Simulation summary

[r2SCAN+SOC] Mg1 S1 Se3 Zn3 (space group P3m1), neutral interstitial lithium atom, 32-atom cell, from the pure elements (remark: doubtful: it includes the strain energy of another functional's geometry): defect formation enthalpy ΔHf = 0.88 eV
[r2SCAN+SOC] Rh1 Ti3 (space group Cmcm), (001) face, 8.8 Å film: theoretical band gap = 0.00 eV